Q: What does PBEsol on rescaled r2SCAN geometries give for interstitial O paired with Ni substituting for Mo in Mo (molybdenum) (No. 229) (supercell with 108 lattice sites) (remark: not checked against measurements; the interaction reaches far, so further shells and periodic images may matter; only an order of magnitude, with no vibrational entropy)?
A: The log₁₀ K_eq for the pairing reaction X + Y ⇌ XY at 100 °C (dilute limit, concentrations normalized per host atom) is 16.0 and the log₁₀ K_eq for the pairing reaction X + Y ⇌ XY at 400 °C (dilute limit, concentrations normalized per host atom) is 9.0.

Q: What does r2SCAN give for a pair of substitutional Mn and Ti atoms on the Al sublattice of Al (aluminium) (No. 225) (supercell with 108 lattice sites) (remark: not checked against measurements; may not be converged with the k-mesh; only an order of magnitude, with no vibrational entropy)?
A: The log₁₀ K_eq for the pairing reaction X + Y ⇌ XY at 100 °C (dilute limit, concentrations normalized per host atom) is 1.9 and the log₁₀ K_eq for the pairing reaction X + Y ⇌ XY at 400 °C (dilute limit, concentrations normalized per host atom) is 1.7.